First-principles data

When ScMn<sub>6</sub>Ga<sub>4</sub>Sn<sub>2</sub> (space group P6/mmm) is calculated with r2SCAN meta-GGA, the theoretical density is 6.92 g/cc, the ΔE vs. competing phases is 32 meV/atom, the atomisation energy per atom is 3.41 eV per atom and the N(E<sub>F</sub>) is 0.53 per eV per atom.
We ran DFT (PBE) on NaMn<sub>2</sub>O<sub>4</sub> (space group R3m) and found that its theoretical density is 3.93 g/cc, its atomisation energy per atom is 4.79 eV per atom and its N(E<sub>F</sub>) is 0.42 per eV per atom.
When YPt<sub>2</sub>Si<sub>2</sub> (space group I4/mmm) (NM calculation) is calculated with r2SCAN meta-GGA, the theoretical density is 10.09 g/cc, the atomisation energy per atom is 6.03 eV per atom and the N(E<sub>F</sub>) is 0.316 per eV per atom.
We ran r2SCAN meta-GGA on Rb<sub>3</sub>AlF<sub>6</sub> (space group C2/m) and found that its theoretical density is 3.81 g/cc and its atomisation energy per atom is 4.52 eV per atom.
We ran r2SCAN meta-GGA on YPdTl (space group P-62m) and found that its theoretical density is 9.99 g/cc, its atomisation energy per atom is 4.16 eV per atom and its N(E<sub>F</sub>) is 0.748 per eV per atom.
We ran r2SCAN meta-GGA on ordered Zr<sub>0.5</sub>Ti<sub>0.5</sub>S (space group P-6m2) and found that its theoretical density is 5.14 g/cc, its ΔE vs. competing phases is 22 meV/atom, its atomisation energy per atom is 5.80 eV per atom and its N(E<sub>F</sub>) is 0.12 per eV per atom.
We ran r2SCAN meta-GGA on TmPd₆CuSb (space group No. 216) and found that its theoretical density is 10.64 g/cc, its ΔE vs. competing phases is 313 meV/atom and its N(E<sub>F</sub>) is 0.49 per eV per atom.
When claudetite (As2O3) (space group P21/c) is calculated with r2SCAN+D4, the theoretical density is 4.33 g/cc and the ΔE vs. competing phases is 44 meV/atom. As measured, it has a density of 4020 kg/m³ (monoclinic (claudetite II)).
When Sr3CoO5 (space group P-43m) is calculated with r2SCAN+U, the theoretical density is 4.46 g/cc and the ΔE vs. competing phases is 99 meV/atom.
When Pt<sub>3</sub>Au<sub>2</sub>Ga<sub>6</sub>Al<sub>4</sub> (space group Immm) is calculated with r2SCAN meta-GGA, the theoretical density is 9.37 g/cc, the ΔE vs. competing phases is 7 meV/atom, the atomisation energy per atom is 4.29 eV per atom and the N(E<sub>F</sub>) is 0.35 per eV per atom.
We ran r2SCAN meta-GGA on V2N3 (space group Pnma) and found that its theoretical density is 5.81 g/cc, its ΔE vs. competing phases is 301 meV/atom, its atomisation energy per atom is 5.53 eV per atom and its N(E<sub>F</sub>) is 0.31 per eV per atom.
When K<sub>2</sub>NaAuO<sub>2</sub> (space group Ibam) is calculated with r2SCAN meta-GGA, the theoretical density is 5.01 g/cc and the atomisation energy per atom is 3.09 eV per atom.